Ba2YBiO6 (space group C2/m) | hybrid DFT (HSE06) | computed least direct gap 3.74 eV | computed band gap with spin-orbit coupling 3.79 eV | computed least direct gap with spin-orbit coupling 3.79 eV
Cs2NbSCl5 (space group I4mm) | r2SCAN+rVV10 | elastic constant (C11) 30.3 GPa | elastic constant (C12) 7.2 GPa | elastic constant (C13) 11.8 GPa | elastic constant (C33) 22.6 GPa | elastic constant (C44) 9.8 GPa | elastic constant (C66) 5.3 GPa
PdAlF$_{6}$ (space group P-1, triclinic) | DFT (r2SCAN) | bulk over shear modulus 1.22 | longitudinal sound speed 4.76 km/s | transverse sound speed 2.98 km/s | mean sound speed 3.28 km/s | Debye temperature 433 K | minimum lattice thermal conductivity 1.2 W/(m K)
Ca$_{4}$Bi$_{2}$S (space group I4/mmm, tetragonal) | r2SCAN+rVV10 | bulk over shear modulus 1.57 | longitudinal sound speed 4.08 km/s | transverse sound speed 2.39 km/s | mean sound speed 2.65 km/s | Debye temperature 250 K | minimum lattice thermal conductivity 0.49 W/(m K)
Sr$_{2}$Cu$_{6}$GaAl (space group R-3m, rhombohedral) | DFT (r2SCAN) | plasma frequency 3.41 eV | rms Fermi velocity 4.42 ×10⁵ m/s | resistivity times mean free path 19.5 ×10⁻¹⁶ Ω m² | lowest plasma frequency 3.13 eV | highest plasma frequency 3.54 eV | resistivity times mean free path along best axis 18.6 ×10⁻¹⁶ Ω m²
Zr$_{4}$Cu$_{3}$Zn (space group P4/mmm, tetragonal) | DFT (r2SCAN) | field gradient Vzz (Zr) -0.31 ×10²¹ V/m² | field gradient's asymmetry (Zr) 0.05 | quadrupole coupling size (Zr) 1.33 MHz | highest NQR line (Zr) 0.400 MHz | field gradient Vzz (Zn) -0.63 ×10²¹ V/m² | field gradient's asymmetry (Zn) 0.02
Sc$_{2}$CrSi$_{2}$ (space group C2/m, monoclinic) | DFT (r2SCAN) | log moment slope with log volume 1.04 | hydrostatic bulk modulus 100 GPa
K$_{4}$Y$_{3}$ScS$_{8}$ (space group R-3m, rhombohedral) | r2SCAN+rVV10 | volume 24.8 Å³/atom
CuCo$_{4}$GaSe$_{8}$ (space group F-43m, cubic) | DFT (r2SCAN) | distance to the next valence band 0.00 eV
HfGe (space group Pnma) | DFT (r2SCAN) | plasma frequency 2.56 eV | rms Fermi velocity 5.26 ×10⁵ m/s | resistivity times mean free path 41.4 ×10⁻¹⁶ Ω m² | lowest plasma frequency 2.44 eV | highest plasma frequency 2.66 eV | resistivity times mean free path along best axis 38.4 ×10⁻¹⁶ Ω m²
Na$_{2}$HgThS$_{4}$ (space group P2/m, monoclinic) | DFT (r2SCAN) | volume 23.6 Å³/atom
NaCo5S8 (space group C2/m) | DFT (r2SCAN) | r2SCAN gap without the coupling 0.52 eV